crystal  space group  theory  result
Sc2Hf2Sn2C  I4/mmm  r²SCAN  net spin moment with SOC 0.38 μB per formula unit
C₁₂H₃₀IN₆NaO₆  R3̄, No. 148  r2SCAN+rVV10  2p orbital population per C atom (occupied states) 2.6; C 2p-band center vs. VBM (occupied states) -5.30 eV; 2p orbital population per O atom (occupied states) 4.8; O 2p-band center vs. VBM (occupied states) -3.59 eV; 2p orbital population per N atom (occupied states) 4.0; N 2p-band center vs. VBM (occupied states) -4.63 eV
Cs₂CoBr₄Cl₂  Immm, No. 71  r2SCAN+U+rVV10  real part of the dielectric function at 633 nm 2.4; imaginary part of the dielectric constant at a wavelength of 633 nm 0.42
La₂Au₄InSi₃  P4̄m2, No. 115  r²SCAN  small-sphere absorption in water over the 400–700 nm range 14 μm²/μm³; small-sphere absorption in water over the 700–1350 nm range 6.8 μm²/μm³